crystal; space group; system; method; result
monoclinic InAl3GaBP6; Cm; -; r²SCAN; electron effective mass m* 0.29 mₑ
HfZr2N; R-3m; (11-20) surface, 4.8 Å film; r²SCAN; surface energy per unit area 2.03 J m⁻²
La3InO6; Cmc21; Pb substituting for In, 1 in 4; r²SCAN; substitutional energy 2.15 eV
Cs2TaClBr5; I4mm; S substituting for Cl, 1 in 4; r2SCAN+D3(BJ)-ATM; electronic density of states near the Fermi level (within about 0.4 eV) 0.671 states/eV per atom
monoclinic TaNb3As2P2; C2; neutral arsenic-site vacancy (site 1 of 2), cell size N_atoms = 32; GGA-PBEsol; electronic density of states near the Fermi level (within about 0.4 eV) 0.382 states/eV per atom
trigonal MgZn3Te4; P3m1; -; HSE06; E_form -0.71 eV atom⁻¹
Ti3NbRu3Co; Amm2; -; GGA-PBEsol; "length of lattice vector a 3.051 Å; unit cell dimension b 8.635 Å; lattice parameter c 8.612 Å"
CaLaCuGa; -; slab cut parallel to the (110) plane, thickness of about 10 Å, with substitution of the outermost Ca by Mg; GGA-PBEsol; electron work function 3.34 eV
hexagonal GaAl2As3; P63mc; (10-10) surface, d_slab = 10.4 Å; GGA-PBEsol; electron affinity (EA) 4.03 eV
Hf2B3; Cmcm; -; PET-MAD-S 1.6 (machine-learned potential); "Voigt–Reuss–Hill shear modulus 186.4 GPa; Hill Young's modulus EH 417.7 GPa; VRH Poisson's ratio 0.120; longitudinal sound velocity vl (polycrystalline) 6.061 km s⁻¹; S-wave velocity of the polycrystalline material 3.981 km s⁻¹; θD from the mean sound velocity 583.8 K"
orthorhombic PtSbSe; Pmn21; (010) surface, d_slab = 15.5 Å; BEEF-vdW; electron work function 4.48 eV
A15 V3Pt; Pm-3n; -; MACE-MPA-0 (machine-learned potential); E_form -0.43 eV atom⁻¹
Sc4CuAg5; Cmmm; -; HSE06; "electronic density of states near the Fermi level (within about 0.4 eV) 0.501 states/eV per atom; enthalpy of mixing ΔH_mix from the I4/mmm end members Sc2Ag3 and Sc2Cu3 14.32 meV atom⁻¹"
tetragonal CaCuO2; P4/mmm; copper-site tin, 12.5% Sn-doped; r²SCAN; "length of lattice vector a 3.902 Å; lattice parameter c 3.147 Å; atomic volume change ΔΩ/Ω0 3.073 %"
Pt2NiCuAl6; P3m1; (11-20) surface, 6.2 Å film; r²SCAN; electronic density of states near the Fermi level (within about 0.2 eV) 0.377 states/eV per atom
In4AlAsSb4; Imm2; Ge substituting for Sb (site 2 of 4), 1 in 12; r²SCAN; "length of lattice vector a 4.462 Å; unit cell dimension b 4.506 Å; lattice parameter c 31.98 Å; ⟨dNN⟩ (dopant site, 4-fold coordination) 2.624 Å; atomic volume change ΔΩ/Ω0 -1.375 %"